* bare (100)-oriented germanium surface with asymmetric dimers in a primitive (2×2) pattern, surface Ge atom (bonded to 3 Ge, and to N of the adsorbate; 0.5 Å below the adsorbate-free surface's top heavy atom) beside intact adsorbed NMe3, adsorbate coverage of 0.78 per nm²: r2SCAN+rVV10 shortest Ge-Ge bond distance 2.48 Å, longest Ge–Ge bond length 2.57 Å, bond length between surface Ge and adsorbate N 2.13 Å